- VMgO2 (R-3m, No. 166), calculated at 600 K: r²SCAN+U median phonon MFP for thermal transport 13 nm, median group velocity of heat-carrying phonons 4.5 km/s, median τph (heat carriers) 2.4 ps
- MnVO4 (Imma): r²SCAN+U energy above hull (E_hull) 5 meV per atom, theoretical density 4.46 g/cm^3
- Al11O15N (P1, No. 1): DFT (r2SCAN) main Raman peak position 448 cm⁻¹, percent area of the most intense Raman band 6, Raman efficiency dS/dΩ of the most intense line 2.1 ×10⁻⁹ per cm per sr, Raman scattering efficiency integrated over the whole spectrum 34 ×10⁻⁹ per cm per sr, mean ε∞ 3.08
- X1-neodymium monosilicate: hybrid DFT (HSE06) ion-clamped dielectric constant 3.43, n 1.85, refractive index anisotropy (Δn) 0.050, reflectance in the transparent region below the gap 0.089, optical polarizability 11.8 Å³ per formula unit
- Y7LaO12 (I2_12_12_1, No. 24), calculated at 300 K: DFT (r2SCAN) phonon frequency at which cumulative κ_lat reaches 50% of the total 51 cm⁻¹, phonon frequency at which cumulative κ_lat reaches 90% of the total 120 cm⁻¹
- Na2MnP2O7 (P-1): r²SCAN+U average on-site IFC (Na) 44 N/m, average on-site IFC (Mn) 142 N/m, average on-site IFC (P) 1025 N/m, average on-site IFC (O) 348 N/m
- HfLaF7 (P2_1, No. 4): hybrid DFT (HSE06) ion-clamped dielectric constant 2.10, n 1.45, refractive index anisotropy (Δn) 0.008, reflectance in the transparent region below the gap 0.034, optical polarizability 9.99 Å³ per formula unit
- Sc2BaS4 (Pnma, No. 62), n-type carriers: HSE06 with spin–orbit coupling Seebeck coefficient S at T = 900 K and doping concentration 1e+18 cm⁻³ -577 uV/K, Seebeck coefficient S at T = 900 K and doping concentration 1e+19 cm⁻³ -380 uV/K, Seebeck coefficient S at T = 900 K and doping concentration 1e+20 cm⁻³ -191 uV/K, Seebeck coefficient S at T = 900 K and doping concentration 1e+21 cm⁻³ -62 uV/K